First-principles data

Formula & Case & Theory & Remark & BDE(0 K) [eV] \\
\hline
the gas-phase dissociation GeMe3(dmae) → GeMe2(dmae) + CH3 & dmae: 2-dimethylaminoethoxo & r2SCAN-D4//ωB97X-D3(BJ) & not checked against measurements & 3.00 \\
gas-phase dissociation SiH2Me → SiHMe + H & - & CCSD(T)//ωB97X-D3(BJ) & not checked against measurements & 2.86 \\
bond scission in a free AlCl(NCO) molecule to form AlCl and NCO & - & ωB97M-V//ωB97X-D3(BJ) & not checked against measurements & 2.95 \\
the gas-phase dissociation MoCl2(CO)3 → MoCl(CO)3 + Cl & - & PBE0-D3(BJ)//ωB97X-D3(BJ) & not checked against measurements; a ground state's spin is unsure & 3.04 \\
gas-phase dissociation AlMe(AsH3) → AlMe + AsH3 & - & r2SCAN-D4//ωB97X-D3(BJ) & not checked against measurements & 0.10 \\
the gas-phase dissociation Bi(SiH3)2 → Bi(SiH3) + SiH3 & - & r2SCAN-D4//ωB97X-D3(BJ) & not checked against measurements & 1.86 \\
removal of one iodine atom from an isolated SnBrI3 molecule to leave SnBrI2 & - & CCSD(T)//ωB97X-D3(BJ) & not checked against measurements & 2.28 \\
gas-phase dissociation GaMe2(OEt) → GaMe(OEt) + CH3 & - & ωB97M-V//ωB97X-D3(BJ) & not checked against measurements & 3.21 \\